Calculated properties

Crystal	Space group	System	Theory	Remark	Result
Bi₂CaO₄	C2/m	electron trapped by its own lattice distortion	DFT (r2SCAN)	no self-trapped carrier was found	self-trapping energy 0.00 eV
KCuS	Pnma	self-trapped hole	r²SCAN+rVV10	no self-trapped carrier was found	self-trapping energy 0.00 eV
AlCd₂AgS₄	I4̄2m	self-trapped hole (STH)	DFT (r2SCAN)	no self-trapped carrier was found	self-trapping energy 0.00 eV
AgYBaSe₃	Cmcm	self-trapped hole (STH)	r²SCAN+rVV10	no self-trapped carrier was found	self-trapping energy 0.00 eV
SnPtSe	Pca2₁	self-trapped hole (STH)	DFT (r2SCAN)	no self-trapped carrier was found	self-trapping energy 0.00 eV
Ga3AlN4	P-43m	self-trapped electron	DFT (r2SCAN)	no self-trapped carrier was found	self-trapping energy 0.00 eV
Ba2In2O5	Ima2	self-trapped hole	DFT (r2SCAN)	no self-trapped carrier was found	self-trapping energy 0.00 eV
chalcopyrite CdSiSb₂	-	electron trapped by its own lattice distortion	r²SCAN+rVV10	no self-trapped carrier was found	self-trapping energy 0.00 eV
Ca3Al2As4	C2/c	self-trapped hole	DFT (r2SCAN)	no self-trapped carrier was found	self-trapping energy 0.00 eV
SrLi₄P₂	R3̄m	self-trapped hole (STH)	DFT (r2SCAN)	no self-trapped carrier was found	self-trapping energy 0.00 eV
Dy₂OS₂	Pnma	electron trapped by its own lattice distortion	DFT (r2SCAN)	no self-trapped carrier was found	self-trapping energy 0.00 eV
MgCu₂SiTe₃S	Cm	self-trapped hole (STH)	r²SCAN+rVV10	no self-trapped carrier was found	self-trapping energy 0.00 eV
tetradymite-type Bi₂Te₂Se	-	electron trapped by its own lattice distortion	r²SCAN+rVV10	no self-trapped carrier was found	self-trapping energy 0.00 eV
HfLi₂O₃	C2/c	self-trapped hole (STH)	DFT (r2SCAN)	-	self-trapping energy 0.77 eV; energy level above the valence band maximum 2.37 eV; energy cost of the lattice distortion 1.60 eV
GaCuTeS	Cc	electron trapped by its own lattice distortion	DFT (r2SCAN)	no self-trapped carrier was found	self-trapping energy 0.00 eV
Zr₃Ca₂O₈	C2/m	electron trapped by its own lattice distortion	DFT (r2SCAN)	-	self-trapping energy 0.31 eV; depth of the level below the bottom of the conduction band 1.05 eV; energy cost of the lattice distortion 0.74 eV